DFT results

At the r2SCAN with HSE06 band edges level, the O-terminated diamond(111)/RuGa interface (remark: this method failed its lab check) shows an electron barrier of 4.24 eV and a hole barrier of 1.05 eV. At the r2SCAN+rVV10 with HSE06 band edges level, an orthorhombic ZrGe2(010) contact on orthorhombic BaCO3(101) (remark: this method failed a lab check: a barrier's change between two metals on one substrate) shows an electron barrier of 1.34 eV and a hole barrier of 4.92 eV. According to HSE06, H interstitial at the Al(001)/GaAs(001) interface with As termination of the GaAs (1.56×10¹⁴ per cm²) (remark: an idealized interface; the same calculation in r2SCAN failed its lab check on Si and Ge) has an electron barrier of 0.70 eV and a hole barrier of 0.65 eV. At the r²SCAN level, TiC(111)/4H-SiC(000-1) interface with P substituted for Si (3.05×10¹⁴ per cm²) (remark: a nearly equal site gives another shift; the Fermi level reaches a band edge; the cell has a built-in field; an idealized interface; this method failed its lab check on Si and Ge) shows an electron barrier of -0.08 eV and a hole barrier of 2.68 eV. According to r2SCAN with HSE06 band edges, the InGaAs2(110)/Au interface (remark: this method failed a lab check: a barrier's change between two contacts on one III–V crystal; this method failed a lab check: a barrier's change between two nitrides or other such compounds on Si or Ge) has an electron barrier of 0.17 eV and a hole barrier of 0.34 eV. According to r2SCAN with HSE06 band edges, the SiGe(001)/VSn2 interface (remark: this method failed its lab check) has an electron barrier of 0.83 eV and a hole barrier of 0.20 eV. According to r2SCAN with HSE06 band edges, the 3C-SiC(001)/ScCu interface (remark: this method failed its lab check) has an electron barrier of 0.27 eV and a hole barrier of 1.95 eV. According to r2SCAN with HSE06 band edges, the ZnO(10-10)/Ca2In interface (remark: this method failed its lab check) has an electron barrier of -0.03 eV and a hole barrier of 2.53 eV. According to r2SCAN with HSE06 band edges, the H-terminated diamond(110)/Cr3Ge interface (remark: this method failed its lab check) has an electron barrier of 4.95 eV and a hole barrier of 0.34 eV. According to r2SCAN with HSE06 band edges, the Si(001)/NiSi interface, with Al segregated at the interface (remark: this method failed its lab check) has an electron barrier of 0.56 eV and a hole barrier of 0.56 eV. According to r2SCAN with HSE06 band edges, the Si(001)/MgEr interface (remark: this method failed its lab check; 4f levels left out) has an electron barrier of 0.05 eV and a hole barrier of 1.07 eV. According to r2SCAN+rVV10 with HSE06 band edges, a tetragonal MnAl(001) contact on tetragonal HgCdTe2(001) [zincblende (100)] (remark: this method failed a lab check: a barrier's change between two metals on one substrate) has an electron barrier of -0.51 eV and a hole barrier of 0.94 eV. According to r2SCAN+rVV10 with HSE06 band edges, a hexagonal Mg(10-10) contact on monoclinic Bi2In4S9(101) (remark: this method failed a lab check: a barrier's change between two metals on one substrate) has an electron barrier of -0.21 eV and a hole barrier of 2.51 eV. At the r2SCAN+rVV10 with HSE06 band edges level, Tl(0001) on LiGaO2(010) shows an electron barrier of 1.55 eV. According to r2SCAN with HSE06 band edges, the 3C-SiC(001)/Ta2C interface (remark: this method failed its lab check) has an electron barrier of 0.51 eV and a hole barrier of 1.71 eV. According to r2SCAN with HSE06 band edges, the GaSb(001)/MoPt2Si3 interface (remark: this method failed its lab check) has an electron barrier of 0.36 eV and a hole barrier of 0.18 eV.